Computed values

Calculations on wurtzite GaN containing 20.8 at.% scandium relative to total cations (0 GPa, Ga38Sc10N48 quasirandom supercell, single configuration) with r2SCAN+rVV10 (remark: not checked against measurements) yield a longitudinal wave velocity along the c axis at constant electric displacement of 7.51 km/s. With PBEsol (partly with r2SCAN force constants) + T-matrix and Boltzmann transport, we obtain for an oxygen interstitial defect (O_i) in zinc blende aluminium arsenide [F-43m] (neutral point defects, number density 1·10²⁰ cm⁻³) (remark: the same calculation in r2SCAN missed its lab check; from a small supercell, whose images affect the defect strongly; rough, as an atom is too loosely held to be harmonic) a lattice thermal conductivity κ_L at room temperature for a boundary mean free path of 20 nm of 6.48 W/(m·K), a lattice thermal conductivity κ_L at room temperature for a boundary mean free path of 100 nm of 13.7 W/(m·K) and a lattice thermal conductivity κ_L at room temperature for a boundary mean free path of 1000 nm of 25.8 W/(m·K). With PBEsol ΔSCF on r2SCAN+rVV10 geometries, we obtain for a surface Cu atom (bonded to O; 2.8 Å below the adsorbate-free surface's top heavy atom) beside the adsorbed product of the step HfCl4 → HfCl3* + Cl* on pristine Cu2O(111) (at a coverage of 0.81/nm²) (remark: its lab check passed, but had no case like this; another termination may be more stable; the surface is metastable, as it has a lower form; the product may have lower forms; less sure, as electrons probably drifted into a level that the hole pulls down; less sure for a transition metal in a compound) a Cu 2p3/2 chemical shift referenced to the substrate's own Cu 2p3/2 line of -0.03 eV. With GGA-PBEsol, we obtain for polar orthorhombic ZrO2 with Ti substituting for 6.25% of the cations (ε = -1% (biaxial), (001) film, Zr30Ti2O64 SQS supercell, uniform P reversal, spacer and polar layers trading places) (remark: not checked against measurements) a transition-state energy for polarization switching, relative to the initial polar state of 41.9 meV per formula unit, an energy of the polarization-reversed state with respect to the starting state, for a fixed dopant arrangement of 0.0 meV per formula unit and a ½ΔP on switching, c-axis component of 58.0 μC cm⁻². Calculations on a surface Ni atom (bonded to 4 Si, and to Se of the adsorbate; 0.1 Å above the adsorbate-free surface's top heavy atom) beside reacted H2Se (split into Se (on Ni and Si) and 2 × H (on Si)) on clean (010) face of orthorhombic NiSi (Pnma, shortest axis b) (at a coverage of 0.89/nm²) with RPBE ΔSCF on r2SCAN+rVV10 geometries (remark: its lab check passed, but had no case like this; the thin slab distorts; the surface is metastable, as it has a lower form; its calibration, in a metal, may not carry over; other products may be lower) yield a Ni 2p3/2 BE (vs. E_F, one-point calibration to experiment) of 852.97 eV. Calculations on the reaction O-[C6H15Si]* + MoO2Cl2 → O-MoOCl2(O[C6H15Si])* at a full inhibitor layer of butyl(dimethylamino)dimethylsilane (bound by SiMe2(nBu)(NMe2) + H* → SiC6H15* + C2H7N; 2.1 per nm²) on OH-terminated amorphous SiO2 (4.1 OH nm⁻²) (surface cell area 1.45 nm², p = 10 Pa) with transition-state theory on r2SCAN+rVV10 (remark: not checked against measurements; one patch of a glass that a learned potential made; the product can fall back, so it assumes a further step that takes 1 s; the slab has a lower form; with estimated vibrations) yield a log10 of net reaction events per site per second at 250 °C, disregarding competing reactions of -13.5, a log10 of net reaction events per site per second at 400 °C, disregarding competing reactions of -10.6 and a log10 of net reaction events per site per second at 550 °C, disregarding competing reactions of -10.4. With r2SCAN with semicore states, we obtain for a Ga atom (bonded to 4 O at 1.80 to 1.92 Å) (the lower in coupling of 2 such) in In-Ga-Zn oxide (amorphous, 1:1:2 metal atomic ratio) (defect-free, melt-quenched sample 2) (remark: such values missed their lab check; a learned potential made the glass) a ⁷¹Ga QCC (C_Q) of 24.7 MHz. Calculations on O loss from BiOF⁺ to give BiF⁺ in the gas phase with ωB97M-V//ωB97X-D3(BJ) (remark: not checked against measurements) yield a dissociation energy (T = 0 K) of 1.98 eV. Calculations on C on Si's site next to N on Si's site in diamond cubic Si [Fd-3m] (charge 0, spin 1/2, about C3v symmetry, nucleus: N with 3 Si at 1.83 Å, part of the defect, 3.56 Å from the atom with the most spin) with PBEsol on HSE06 geometries (remark: sensitive to the k-mesh) yield a ¹⁴N quadrupole coupling constant e²qQ/h of -2.96 MHz and a local spin population from Voronoi analysis of 0.010 electrons. With rev-vdW-DF2, we obtain for the sublimation 1/2 In2(C7H17N2O)2(Me)4(s) → InC9H23N2O(g) (C7H17N2O has SMILES CN(C)CC([O-])CN(C)C) (molecular crystal, space group P-1, 1 formula unit per primitive cell, an ordered model of a disordered crystal) (remark: this method missed its lab check on differences between like compounds) a zero-point energy change on sublimation of -3.8 kJ mol⁻¹. Calculations on the ZrCl⁺ + Br + 2e⁻ channel in electron ionization of gaseous ZrClBr with CCSD(T)//ωB97X-D3(BJ) (remark: not checked against measurements) yield a thermodynamic threshold energy at 0 K of 11.26 eV. With r2SCAN+rVV10//rev-vdW-DF2, we obtain for Al(Me-amd)(CH3)2 surface species on Al/Ir-terminated IrAl(110) (Me-amd: N,N'-dimethylacetamidinate) (remark: the same calculation in rev-vdW-DF2 missed its lab check) a ΔE_ads (negative for stable adsorption) of -2.25 eV and an energy of formation from Al(s), CH4(g), NH3(g) and H2(g) of 3.01 eV.